| Compound | Symmetry | Method | net magnetization [μ_B/atom] |
|---|---|---|---|
| TiNb2GaC2 | P63/mmc, #194 | r2SCAN | 0.0 |
| CH2P2Cl4 | C2, #5 | r2SCAN+D4 | 0.0 |
| Th3PaO8 | R-3m, #166 | r2SCAN | 0.1 |
| Ba2Sc2O5 | Ima2, #46 | r2SCAN | 0.0 |
| UZrN2 | R-3m, #166 | HSE06 | 0.6 |
| Ba3Au | R-3c, #167 | r2SCAN | 0.0 |
| LiSr2TcO6 | I4/m | PBE | 0.0 |
| Ti4MoAl3 | I4/mmm, #139 | r2SCAN | 0.0 |
| W2MoTe6 | P-62m, #189 | r2SCAN+D4 | 0.0 |
| Sr(OH)2·2H2O | C2, #5 | r2SCAN+rVV10 | 0.0 |
| BaOs2O6 | P-31m, #162 | r2SCAN | 0.0 |
| Li7Pt2 | P-3m1 | r2SCAN | 0.0 |
| Ca4OI6 | P63mc, #186 | r2SCAN+rVV10 | 0.0 |
| Rb3Cu2Ge2Cl13 | Pmm2 | r2SCAN+rVV10 | 0.0 |
| NiFe2TcO6 | R3, #146 | r2SCAN+U | 0.1 |
| SrYPt4Si4 | P4mm, #99 | r2SCAN | 0.0 |